First-principles data

We ran HSE on RaCoO2Br (Cmcm) and found that its calculated E_gap is 3.70 eV.
We ran r²SCAN on Y2Zn3Ge (Pmm2) and found that its wavelength at the reflectance minimum is 430 nm and its reflectance at the dip is 32 %.
When Na2CdSi2O6 (Pmn21) is calculated with HSE, the calculated direct gap E_g^dir is 4.80 eV and the calculated band gap with SOC is 4.80 eV.
When Y2Rh3Al (R-3m) is calculated with r²SCAN, the reflectivity for light of wavelength 450 nm is 59 %, the reflectivity for light of wavelength 550 nm is 57 %, the reflectivity for light of wavelength 633 nm is 56 % and the reflectivity for light of wavelength 650 nm is 56 %.
We ran r²SCAN on the 193Ir Mössbauer effect in Ir3B2 (Fdd2) and found that its mean IS (vs. metallic Ir) is -0.35 mm/s.
We ran r²SCAN on Sc3Al4Si2 (P-62m) and found that its C11 is 170 GPa, its C12 is 57.9 GPa, its C13 is 68.8 GPa, its C33 is 146 GPa and its C44 is 72.2 GPa.
When La3Al4Ge2 (C2/m) is calculated with r²SCAN, the wavelength at the reflectance minimum is 480 nm and the reflectance at the dip is 43 %.
We ran r²SCAN on Sr2CuAgN (P4/mmm) and found that its absolute value of the nuclear quadrupole coupling constant of nitrogen is 1.82 MHz and its highest ν_NQR(N) is 1.36 MHz.